Simulation summary

orthorhombic heptachromium tricarbide | r2SCAN+D3 | spin moment at the Cr site: 1.03 μ_B
L12 FeNi3 in #221 | OFR2 | bulk modulus B: 229 GPa
CoGa3 in #136 | AM05 | a-axis lattice constant: 6.166 Å | unit-cell edge length c: 6.348 Å [experiment: a = 6.26, c = 6.48 Å (CoGa3 type, tP16)]
iron disilicide in #64 | vdW-DF2 | magnetization M: 0.0 μB per atom